{"formula": "gaseous Cu(nacnac)(PF3)", "case": "name: (N,N'-dimethyl-2,4-pentanediiminato)(trifluorophosphine)copper", "xc": "B2GP-PLYP-D3(BJ)//ωB97X-D3(BJ)", "remark": "not checked against measurements; spin-contaminated", "vertical ionization energy [eV]": 7.07, "adiabatic ionization energy [eV]": 6.92}
{"formula": "gaseous SbMe2Ph", "case": "name: dimethyl(phenyl)antimony", "xc": "r2SCAN-D4//ωB97X-D3(BJ)", "remark": "not checked against measurements", "vertical ionization energy [eV]": 8.19, "adiabatic ionization energy [eV]": 7.52}
{"formula": "gaseous Pt(CO)3(SMe2)", "case": "name: tricarbonyl(dimethyl sulfide)platinum", "xc": "r2SCAN-D4//ωB97X-D3(BJ)", "remark": "not checked against measurements", "vertical ionization energy [eV]": 7.90, "adiabatic ionization energy [eV]": 7.45, "adiabatic electron affinity (the anion is in loosely held pieces) [eV]": 1.33, "anion vertical detachment energy (the anion is in loosely held pieces) [eV]": 1.82}
{"formula": "gaseous NiCl2(tmeda)", "case": "name: dichloro(tetramethylethylenediamine)nickel", "xc": "B2GP-PLYP-D3(BJ)//ωB97X-D3(BJ)", "remark": "not checked against measurements", "vertical ionization energy [eV]": 8.82, "vertical electron affinity [eV]": 0.92, "adiabatic electron affinity (the anion is rearranged) [eV]": 1.36, "anion vertical detachment energy (the anion is rearranged) [eV]": 2.60}
{"formula": "gaseous Sc(NH2)(NEtMe)2", "case": "name: amidobis(ethylmethylamido)scandium", "xc": "B2GP-PLYP-D3(BJ)//ωB97X-D3(BJ)", "remark": "not checked against measurements", "vertical ionization energy [eV]": 7.60, "adiabatic ionization energy (the cation is rearranged) [eV]": 6.84, "adiabatic electron affinity [eV]": 0.17, "anion vertical detachment energy [eV]": 0.44}
{"formula": "gaseous AsH(NEtMe)2", "case": "name: bis(ethylmethylamino)arsine", "xc": "PBE0-D3(BJ)//ωB97X-D3(BJ)", "remark": "not checked against measurements", "vertical ionization energy [eV]": 7.39, "adiabatic ionization energy [eV]": 7.07}
{"formula": "gaseous AsMe2(SiMe3)", "case": "name: dimethyl(trimethylsilyl)arsine", "xc": "B2GP-PLYP-D3(BJ)//ωB97X-D3(BJ)", "remark": "not checked against measurements", "vertical ionization energy [eV]": 7.99, "adiabatic ionization energy [eV]": 7.28}
{"formula": "gaseous Mg(OH)(acac)", "case": "name: (acetylacetonato)(hydroxo)magnesium", "xc": "B2GP-PLYP-D3(BJ)//ωB97X-D3(BJ)", "remark": "not checked against measurements", "vertical ionization energy [eV]": 9.01, "adiabatic ionization energy [eV]": 8.57, "adiabatic electron affinity [eV]": 0.20, "anion vertical detachment energy [eV]": 0.49}
{"formula": "gaseous BMe2(NEt2)", "case": "name: (diethylamino)dimethylborane", "xc": "CCSD(T)//ωB97X-D3(BJ)", "vertical ionization energy [eV]": 8.84}
{"formula": "gaseous CuF(hfac)", "case": "name: fluoro(hexafluoroacetylacetonato)copper", "xc": "r2SCAN-D4//ωB97X-D3(BJ)", "remark": "not checked against measurements", "vertical ionization energy [eV]": 10.11, "adiabatic electron affinity [eV]": 2.91}
{"formula": "gaseous Cu(Me-amd)2", "case": "name: bis(N,N'-dimethylacetamidinato)copper", "xc": "ωB97M-V//ωB97X-D3(BJ)", "remark": "not checked against measurements", "vertical ionization energy [eV]": 7.00, "anion vertical detachment energy (the anion is rearranged) [eV]": 3.07}
{"formula": "gaseous Pt(CO)3(NMe3)", "case": "name: tricarbonyl(trimethylamine)platinum", "xc": "r2SCAN-D4//ωB97X-D3(BJ)", "remark": "not checked against measurements", "vertical ionization energy [eV]": 7.80, "adiabatic ionization energy [eV]": 7.37, "adiabatic electron affinity (the anion is in loosely held pieces) [eV]": 1.33, "anion vertical detachment energy (the anion is in loosely held pieces) [eV]": 1.72}
{"formula": "gaseous YCl3(OMe2)", "case": "name: trichloro(dimethyl ether)yttrium", "xc": "CCSD(T)//ωB97X-D3(BJ)", "remark": "not checked against measurements", "vertical ionization energy [eV]": 11.01, "adiabatic ionization energy [eV]": 9.93, "adiabatic electron affinity [eV]": 0.48, "anion vertical detachment energy [eV]": 1.25}
{"formula": "gaseous CoF(iPr-amd)", "case": "name: (N,N'-diisopropylacetamidinato)fluorocobalt", "xc": "r2SCAN-D4//ωB97X-D3(BJ)", "remark": "not checked against measurements; not a one-electron transition, so may not be a spectrum's first strong band", "vertical ionization energy [eV]": 7.41}
{"formula": "gaseous TiCl3(hfac)", "case": "name: trichloro(hexafluoroacetylacetonato)titanium", "xc": "ωB97M-V//ωB97X-D3(BJ)", "remark": "not checked against measurements", "vertical ionization energy [eV]": 10.65, "adiabatic ionization energy [eV]": 10.01, "vertical electron affinity [eV]": 2.65}
{"formula": "gaseous Mo(CO)5(thf)", "case": "name: pentacarbonyl(tetrahydrofuran)molybdenum", "xc": "B2GP-PLYP-D3(BJ)//ωB97X-D3(BJ)", "remark": "not checked against measurements", "vertical ionization energy [eV]": 7.66, "adiabatic ionization energy [eV]": 7.39, "vertical electron affinity [eV]": 0.28, "adiabatic electron affinity (the anion is in loosely held pieces) [eV]": 0.98, "anion vertical detachment energy (the anion is in loosely held pieces) [eV]": 2.24}
{"formula": "gaseous LaEt2(OH)", "case": "name: diethyl(hydroxo)lanthanum", "xc": "PBE0-D3(BJ)//ωB97X-D3(BJ)", "remark": "not checked against measurements", "vertical ionization energy [eV]": 7.29, "adiabatic ionization energy (the cation is rearranged) [eV]": 6.46, "adiabatic electron affinity [eV]": 0.33, "anion vertical detachment energy [eV]": 0.59}
{"formula": "gaseous BCl2(NC4H8)", "case": "name: dichloro(pyrrolidino)borane", "xc": "ωB97M-V//ωB97X-D3(BJ)", "vertical ionization energy [eV]": 9.26}
{"formula": "gaseous ScCl2(NMe2)", "case": "name: dichloro(dimethylamido)scandium", "xc": "PBE0-D3(BJ)//ωB97X-D3(BJ)", "remark": "not checked against measurements", "vertical ionization energy [eV]": 8.74, "adiabatic ionization energy [eV]": 8.12, "vertical electron affinity [eV]": 0.89, "adiabatic electron affinity [eV]": 1.12, "anion vertical detachment energy [eV]": 1.32}
{"formula": "gaseous SiMe3(hfac)", "case": "name: (hexafluoroacetylacetonato)trimethylsilane", "xc": "PBE0-D3(BJ)//ωB97X-D3(BJ)", "remark": "not checked against measurements", "vertical ionization energy [eV]": 9.79, "adiabatic ionization energy (the cation is in loosely held pieces) [eV]": 8.37, "vertical electron affinity [eV]": 1.05, "adiabatic electron affinity [eV]": 1.66, "anion vertical detachment energy [eV]": 2.18}
{"formula": "gaseous Cr(CO)4(N2)", "case": "name: tetracarbonyl(dinitrogen)chromium", "xc": "r2SCAN-D4//ωB97X-D3(BJ)", "vertical ionization energy [eV]": 8.29}
{"formula": "gaseous Si2Br6", "case": "name: hexabromodisilane", "xc": "CCSD(T)//ωB97X-D3(BJ)", "vertical ionization energy [eV]": 10.01, "adiabatic ionization energy [eV]": 9.43}
{"formula": "gaseous AsH(NEt2)2", "case": "name: bis(diethylamino)arsine", "xc": "ωB97M-V//ωB97X-D3(BJ)", "remark": "not checked against measurements", "vertical ionization energy [eV]": 7.63, "adiabatic ionization energy [eV]": 7.12}
{"formula": "gaseous SbCl3(NMe3)", "case": "name: trichloro(trimethylamine)antimony", "xc": "ωB97M-V//ωB97X-D3(BJ)", "remark": "not checked against measurements", "vertical ionization energy [eV]": 9.12, "adiabatic ionization energy (the cation is in loosely held pieces) [eV]": 7.79, "adiabatic electron affinity [eV]": 1.54, "anion vertical detachment energy [eV]": 3.52}
{"formula": "gaseous GeCl2(OEt)", "case": "name: dichloro(ethoxo)germanium", "xc": "CCSD(T)//ωB97X-D3(BJ)", "remark": "not checked against measurements", "vertical ionization energy [eV]": 8.97, "adiabatic ionization energy [eV]": 7.83, "vertical electron affinity [eV]": 2.48, "adiabatic electron affinity [eV]": 3.54, "anion vertical detachment energy [eV]": 4.39}
{"formula": "gaseous Ti(NEt2)4", "case": "name: tetrakis(diethylamido)titanium", "xc": "PBE0-D3(BJ)//ωB97X-D3(BJ)", "remark": "not checked against measurements", "vertical ionization energy [eV]": 6.78, "adiabatic ionization energy [eV]": 6.46, "adiabatic electron affinity [eV]": 0.50, "anion vertical detachment energy [eV]": 0.95}
{"formula": "gaseous Co(acac)(CO)", "case": "name: (acetylacetonato)(carbonyl)cobalt", "xc": "r2SCAN-D4//ωB97X-D3(BJ)", "remark": "not checked against measurements", "vertical ionization energy [eV]": 7.76, "adiabatic ionization energy [eV]": 7.34, "anion vertical detachment energy [eV]": 1.37}
{"formula": "gaseous VCl3(NHMe)", "case": "name: trichloro(methylamido)vanadium", "xc": "CCSD(T)//ωB97X-D3(BJ)", "remark": "not checked against measurements; a large triples correction", "vertical ionization energy [eV]": 8.37, "vertical electron affinity [eV]": 2.24, "adiabatic electron affinity [eV]": 2.77}
{"formula": "gaseous La(NCO)3", "case": "name: tris(isocyanato)lanthanum", "xc": "PBE0-D3(BJ)//ωB97X-D3(BJ)", "remark": "not checked against measurements", "vertical ionization energy [eV]": 9.92, "adiabatic ionization energy [eV]": 9.49, "vertical electron affinity [eV]": 1.53, "adiabatic electron affinity [eV]": 1.61, "anion vertical detachment energy [eV]": 1.88}
{"formula": "gaseous VCp(OH)", "case": "name: (cyclopentadienyl)(hydroxo)vanadium", "xc": "r2SCAN-D4//ωB97X-D3(BJ)", "remark": "not checked against measurements", "vertical ionization energy [eV]": 7.07, "adiabatic ionization energy [eV]": 6.92}
{"formula": "gaseous MoCl5(hmds)", "case": "name: (bis(trimethylsilyl)amido)pentachloromolybdenum", "xc": "r2SCAN-D4//ωB97X-D3(BJ)", "remark": "not checked against measurements", "vertical ionization energy [eV]": 8.82, "vertical electron affinity [eV]": 3.24, "adiabatic electron affinity [eV]": 3.96, "anion vertical detachment energy [eV]": 3.91}
{"formula": "gaseous AlMe3(thf)", "case": "name: trimethyl(tetrahydrofuran)aluminium", "xc": "CCSD(T)//ωB97X-D3(BJ)", "remark": "not checked against measurements", "vertical ionization energy [eV]": 8.90, "adiabatic ionization energy [eV]": 7.72}